1. BiSn2Ba6 [P-62m]: DFT (r2SCAN) heat of formation -0.78 eV per atom
2. In2TiO5 [Imm2]: optB86b-vdW total magnetic moment per atom 0.00 μB per atom
3. ReTl2NCl4 [P4mm]: DFT (r2SCAN) V/N 27.4 Å3/atom
4. Ta3CsTe3 [Cmcm]: r²SCAN+rVV10 calculated bandgap energy 0.00 eV
5. TcV6Si [Pm-3]: DFT (r2SCAN) V/N 13.2 Å3/atom
6. Al4Ga2Pt3 [P-3m1]: DFT (r2SCAN) α_sol (flat surface) 19 %, quasi-static Q_LSPR (−ε1/ε2) at 800 nm 3.21, optical reflectivity at a wavelength of 800 nm 90 %, daylight transmittance at a film thickness of 10 nm 53 %
7. epsilon-MoO3: r²SCAN+D4 electron DOS mass 2.62 m_0, minimum energy separation to the next conduction band for states near the CBM 0.05 eV, electron effective mass in the lightest direction 0.61 m_0, CB to CB+1 separation ΔE at the CBM k-point 0.08 eV, density of states effective mass of holes mdh 5.24 m_0, minimum VB1–VB2 splitting over states near the VBM 0.00 eV
8. AgK [Fm-3m]: r²SCAN+rVV10 total magnetic moment per atom 0.00 μB per atom
9. delafossite CoPdO2 [R-3m]: phonons alone in r²SCAN, at 300 K r2SCAN electron mean free path at room temperature 45.8 nm
10. Zn3GeP2S2 [Pmc21]: hybrid DFT (HSE06) V/N 20.1 Å3/atom
11. InMg2 [P-62m]: r²SCAN, from the Fermi surface average plasma frequency 6.11 eV
12. NbI2Cl3 [C2221]: hybrid DFT (HSE06) calculated bandgap energy 1.78 eV
13. Zn2MgY2 [P4/mbm]: DFT (r2SCAN) V/N 23.3 Å3/atom
14. baddeleyite-type NbON [P21/c]: DFT (r2SCAN) heat of formation -1.99 eV per atom
15. CdIBr [Pmmn]: r²SCAN+rVV10 density 5.23 g cm⁻³, energy relative to the most stable decomposition products 54 meV/atom, cohesive energy Ec 2.25 eV per atom
16. OsMoB4 [P-6m2]: DFT (r2SCAN) total magnetic moment per atom 0.00 μB per atom